Calculated properties

compound  case  functional  remark  total electron-impact ionization cross section at 70 eV [Å²]  total electron-impact ionization cross section at 100 eV [Å²]  total electron-impact ionization cross section at 200 eV [Å²]  total electron-impact ionization cross section at 500 eV [Å²]  total electron-impact ionization cross section at 1000 eV [Å²]
gaseous CH2SiMe3  name: trimethylsilylmethyl radical  binary-encounter-Bethe (BEB) theory on G0W0 levels//ωB97X-D3(BJ)  not checked against measurements  16.2  15.4  11.9  6.81  4.08
gaseous PMe2(NEt2)  name: (diethylamino)dimethylphosphine  binary-encounter-Bethe (BEB) theory on G0W0 levels//ωB97X-D3(BJ)  not checked against measurements  24.9  23.9  18.6  10.7  6.47
gaseous AlMe3(NH3)  name: amminetrimethylaluminium  binary-encounter-Bethe (BEB) theory on G0W0 levels//ωB97X-D3(BJ)  not checked against measurements  17.1  16.3  12.5  7.14  4.28
gaseous RuOF  name: fluorooxoruthenium  binary-encounter-Bethe (BEB) theory on G0W0 levels//ωB97X-D3(BJ)  not checked against measurements; a ground state's spin is unsure  8.13  8.30  7.18  4.55  2.84
gaseous EtCOMe  name: 2-butanone  binary-encounter-Bethe (BEB) theory on G0W0 levels//ωB97X-D3(BJ)  not checked against measurements  12.2  12.1  9.76  5.80  3.53
gaseous YCl2(NHMe)  name: dichloro(methylamido)yttrium  binary-encounter-Bethe (BEB) theory on G0W0 levels//ωB97X-D3(BJ)  not checked against measurements  17.3  16.6  12.9  7.44  4.47
gaseous OsOF  name: fluorooxoosmium  binary-encounter-Bethe (BEB) theory on G0W0 levels//ωB97X-D3(BJ)  not checked against measurements  8.43  8.47  7.17  4.47  2.78
gaseous Ni(O2CH)  name: (formato)nickel  binary-encounter-Bethe (BEB) theory on G0W0 levels//ωB97X-D3(BJ)  not checked against measurements  9.56  9.91  8.95  6.01  3.89
gaseous PI  name: phosphorus monoiodide  binary-encounter-Bethe (BEB) theory on G0W0 levels//ωB97X-D3(BJ)  not checked against measurements  9.32  8.44  6.04  3.27  1.92
gaseous ScCl2(NMe2)  name: dichloro(dimethylamido)scandium  binary-encounter-Bethe (BEB) theory on Hartree-Fock orbitals with an ωB97M-V threshold  not checked against measurements  17.0  16.5  13.0  7.62  4.61
gaseous Ni(NH2)2  name: diamidonickel  binary-encounter-Bethe (BEB) theory on G0W0 levels//ωB97X-D3(BJ)  not checked against measurements  9.65  9.73  8.41  5.44  3.47
gaseous SnH3(OiPr)  name: trihydrido(isopropoxo)tin  binary-encounter-Bethe (BEB) theory on G0W0 levels//ωB97X-D3(BJ)  not checked against measurements  15.7  15.2  11.9  6.88  4.15